| crystal | system | theory | remark | result |
|---|---|---|---|---|
| amorphous 1:4:1 indium-gallium-zinc oxide | O atom (bonded to 1 In and 2 Ga at 1.84 to 2.39 Å), defect-free, quenched sample 3 | HSE06 on r2SCAN geometries | such values missed their lab check; a learned potential made the glass | NQCC C_Q for ¹⁷O -5.45 MHz |
| amorphous 3:2:1 indium-gallium-zinc oxide | O atom (neighbours Ga at 1.91 Å (which has 3 O), In at 2.20 Å (6 O), In at 2.25 Å (6 O), In at 2.27 Å (6 O); 2.53 Å from the defect) at an O vacancy with one H 2.0 Å away (charge -1; as H on metal; the missing O was bonded to 3 In and 1 Ga; the metals nearest to the vacant site are Ga at 1.8 Å, In at 1.8 Å, In at 2.2 Å, In at 2.4 Å and Ga at 3.8 Å) | HSE06 on r2SCAN geometries | such values missed their lab check; a learned potential made the glass; it may ionize in a larger cell; metals trap two of the electrons, and in HSE06 such forms are almost never as stable as charge +1; the sign means little, as η is near 1 | NQCC C_Q for ¹⁷O 1.77 MHz; EFG tensor asymmetry 0.77 |
| amorphous indium gallium oxide with an atomic In:Ga ratio of 1:5 | O atom (bonded to 3 Ga at 1.87 to 1.91 Å), defect-free, quenched sample 7 | r2SCAN meta-GGA | such values missed their lab check; a learned potential made the glass | NQCC C_Q for ¹⁷O 5.05 MHz; EFG tensor asymmetry 0.33 |
| amorphous indium zinc oxide with an atomic In:Zn ratio of 2:1 | O atom (bonded to 4 In; 2.96 Å from the defect) at an O vacancy holding one H (charge +1; as H on metal; the missing O was bonded to 2 In and 2 Zn; nearest metals Zn at 2.2 Å, Zn at 2.3 Å, In at 2.3 Å, In at 2.6 Å and In at 3.0 Å) | LAK on r2SCAN geometries | such values missed their lab check; a learned potential made the glass; the sign means little, as η is near 1 | NQCC C_Q for ¹⁷O 1.66 MHz |
| amorphous gallium zinc oxide with an atomic Ga:Zn ratio of 1:1 | O atom (bonded to 2 Ga and 2 Zn; to 2 Ga and 1 Zn without the defect; 2.81 Å from the defect) at an O vacancy (charge +2; the missing O was bonded to 4 Zn; nearest metals Zn at 1.8 Å, Zn at 2.1 Å, Zn at 2.4 Å, Zn at 2.5 Å and Ga at 3.0 Å) | HSE06 on r2SCAN geometries | such values missed their lab check; a learned potential made the glass | NQCC C_Q for ¹⁷O 4.33 MHz |
| amorphous indium gallium oxide with an atomic In:Ga ratio of 1:2 | O atom (neighbours Ga at 1.87 Å (which has 4 O), Ga at 2.02 Å (3 O), In at 2.10 Å (5 O), In at 2.34 Å (6 O); 2.65 Å from the defect) at an O vacancy holding two H (charge 0; as two H on metals; the missing O was bonded to 2 Ga; nearest metals Ga at 1.7 Å, Ga at 1.9 Å, Ga at 2.6 Å, In at 3.4 Å and In at 3.5 Å) | HSE06 on r2SCAN geometries | such values missed their lab check; a learned potential made the glass; includes a lasting rearrangement of the glass | NQCC C_Q for ¹⁷O 3.26 MHz; EFG tensor asymmetry 0.59 |